Calculated properties

Y2ScNi (Pnma)
functional: r²SCAN
bulk modulus B: 57 GPa

olivine-type LiInSiO4
functional: G0W0@r²SCAN
calculated difference between the direct and fundamental G0W0 band gaps without excitonic effects: 0.06 eV

NbSi23O48 (P1, no. 1)
functional: r²SCAN
bulk modulus B: 38 GPa

In2(TeO3)3 (Pnma, no. 62)
functional: r²SCAN
magnetic moment: 0.00 μB per atom

RhHf6Mo11O48 (rhodium hafnium molybdenum oxide) (Cm, no. 8)
functional: r²SCAN+rVV10
remark: the magnetic order is undecided
magnetic moment: 0.02 μB per atom

Nb3Al2O (P4132)
functional: r²SCAN
crystal density: 6.64 g/cc
E_coh: 5.85 eV per atom
total density of states (TDOS) at EF: 0.48 per eV per atom

CuPt2Se4 (copper platinum selenide) (P2/m, no. 10), neutral Se vacancy defect, Se-rich conditions
functional: r²SCAN+rVV10
energy of formation: 1.77 eV

Sc2PdAg intermetallic (P4/mmm, no. 123), (110) facet
functional: r²SCAN
vacuum work function: 3.57 eV